DFT results

compound, space group, system, theory, remark, result
Ir1 Ni1 Sc1 Y1, "F-43m, #216", "point defect Ir_Y⁰, 32 atoms per supercell, pure elements as reference", hybrid DFT (HSE06), doubtful: it includes the strain energy of another functional's geometry, defect formation energy 1.96 eV
dihafnium silicide, "I4/mcm, #140", "point defect Ni_Hf, 25% Ni doping", DFT (r2SCAN), -, lattice constant a 6.260 Å; lattice constant c 5.150 Å; mean distance from the doped site to its 15 nearest neighbours 3.062 Å; change in volume per atom -9.312 %
TaMoCo3Al7, P1, "Pb substituting for Al (next to 10 Al, 1 Mo and 1 Ta), 1 in 21", DFT (r2SCAN), -, lattice constant a 4.870 Å; lattice constant b 4.873 Å; lattice constant c 8.837 Å; mean distance from the doped site to its 12 nearest neighbours 2.927 Å; change in volume per atom 2.188 %
Cd2Zn6S5Te3, P3m1, "Cu substituting for Zn (site 5 of 6), 1 in 18", DFT (r2SCAN), -, lattice constant a 4.050 Å; lattice constant c 27.08 Å; mean distance from the doped site to its 4 nearest neighbours 2.454 Å; change in volume per atom -0.824 %
Rh3 Sn4, "R-3m, #166", "point defect Ag_Rh (next to 2 Rh and 6 Sn), 1 out of 12", hybrid DFT (HSE06), -, density of states within about 0.4 eV of the Fermi level 0.315 states/eV per atom
RuIr, I41/amd, "(110) surface, 5.4 Å film", DFT (r2SCAN), -, mean distance to the nearest neighbour 2.547 Å; distance between the film's outermost nuclei 3.683 Å; shortest distance between two atoms 2.544 Å
Ca1 Mg6 Zn6, "P6/mmm, #191", "(10-11) slab, 8.4 Å thick layer", r2SCAN+D3(BJ)-ATM, doubtful, density of states within about 0.2 eV of the Fermi level 0.365 states/eV per atom
YbRhIn5, P4/mmm, "Ta substituting for Yb, 1 in 4", DFT (PBEsol), doubtful, density of states within about 0.4 eV of the Fermi level 0.799 states/eV per atom
P1 Pd5 Zn1, "P4/mmm, #123", -, HISS, -, density of states within about 0.4 eV of the Fermi level 0.244 states/eV per atom
Nb3 S8 W1, "R-3m, #166", -, r2SCAN+D3(BJ), -, volume 19.2 Å³ per atom
P1 Pd1 Sr1, "P63/mmc, #194", "point defect S_P, 1 out of 8", DFT (PBEsol), doubtful, density of states within about 0.4 eV of the Fermi level 0.493 states/eV per atom
Cu1 Ni1 Sb2, "P-3m1, #164", "(10-10) slab, 14.0 Å thick layer", DFT (r2SCAN), -, work function 4.60 eV